Calculated properties

Within LAK + Boltzmann transport with a constant mean free path, Ni3Pb2S2 (R-3m) (r2SCAN-relaxed structure) (remark: not checked against measurements) is found to have a transverse orbital magnetoresistance Δρ/ρ (averaged over three axes, with field times mean free path at 100 T nm) of 2.9 %, a transverse orbital magnetoresistance Δρ/ρ (averaged over three axes, with field times mean free path at 1000 T nm) of 100 %, a longitudinal orbital magnetoresistance Δρ/ρ (averaged over three axes, with field times mean free path at 100 T nm) of 1.2 % and a longitudinal orbital magnetoresistance Δρ/ρ (averaged over three axes, with field times mean free path at 1000 T nm) of 20 %.
Within r2SCAN with spin–orbit coupling + Boltzmann transport with a constant mean free path, LaCoSi3 (I4mm) (r2SCAN-relaxed structure) (remark: not checked against measurements) is found to have a transverse orbital magnetoresistance Δρ/ρ (averaged over three axes, with field times mean free path at 100 T nm) of 0.76 %, a transverse orbital magnetoresistance Δρ/ρ (averaged over three axes, with field times mean free path at 1000 T nm) of 31 %, a longitudinal orbital magnetoresistance Δρ/ρ (averaged over three axes, with field times mean free path at 100 T nm) of 0.35 % and a longitudinal orbital magnetoresistance Δρ/ρ (averaged over three axes, with field times mean free path at 1000 T nm) of 12 %.